optB88-vdW//rev-vdW-DF2 run on the reaction CHCCCHO* → CHCCCO* + H* on Ir(100) (remark: not checked against measurements) finished: reaction energy for separately adsorbed reactants and products = -0.14 eV
HSE06 hybrid DFT run on 4H-SiC [P63mc], Al on Si's site next to a vacancy of C, on the hexagonal site of C and the quasi-cubic site of Si, net spin 1 μB at charge 0 and 0 μB at charge -1 (remark: the spin is unsure) finished: configuration-coordinate difference ΔQ between the q = 0 and q = -1 equilibrium geometries = 1.70 amu^½ Å, maximum ionic displacement between the 0 and -1 charge states = 0.15 Å
HISS run on diamond cubic silicon, pair made of substitutional tellurium and substitutional tellurium (Te_{Si}–Te_{Si}), total spin moment of 1 μB in the +1 charge state and 0 μB in the 0 charge state (remark: depends on the cell's size; such values missed their lab check) finished: relaxation energy in charge state +1, from the equilibrium geometry of charge state 0 = 0.01 eV, Huang–Rhys factor for lattice relaxation after the charge-state change 0 → +1, evaluated in charge state +1 = 1.2, effective phonon energy ħΩ in charge state +1, along the +1/0 configuration coordinate = 12 meV, relaxation energy in charge state 0, from the equilibrium geometry of charge state +1 = 0.01 eV, Huang–Rhys factor for lattice relaxation after the charge-state change +1 → 0, evaluated in charge state 0 = 1.1, effective phonon energy ħΩ in charge state 0, along the +1/0 configuration coordinate = 11 meV
rev-vdW-DF2 run on reaction Co(tmeda)Cl2* → Co(CH3N(CH3)CH2CHN(CH3)CH3)Cl2* + H* on Si-terminated CoSi2(111) precovered with 6.1 Co per nm², 1.49 nm² cell, tmeda: tetramethylethylenediamine (remark: this method missed its lab check on clean surfaces' barriers; the barrier may be too high, as the path starts above the reactants' lowest state; the clean surface was searched harder than the layer; the clean surface's value is doubtful) finished: ETS(covered) − ETS(clean), both relative to the gas phase = 0.25 eV